Computed values

Compound & System & Functional & Remark & Core-level In 3d binding-energy shift (relative to its element's mean in the defect-free film) [eV] \\
\hline
a-InGaZnO₄ (cooling rate 3 K/ps) & In atom (neighbours O at 2.10, 2.15, 2.23, 2.32 and 2.50 Å; H at 1.77 Å; nearest metal Zn at 2.78 Å; 1.77 Å from the defect) at an O vacancy holding one H (charge -1; as H on metal; the missing O was bonded to 2 In and 1 Ga; nearest metals Ga at 1.7 Å, In at 1.8 Å, In at 2.2 Å, Ga at 3.3 Å and Zn at 3.5 Å) & r2SCAN ΔSCF & not checked against measurements; a learned potential made the glass; it may ionize in a larger cell; metals trap two of the electrons, and in HSE06 such forms are almost never as stable as charge +1; without the cell's charged background, about 0.2 eV higher per unit of positive charge & -0.29 \\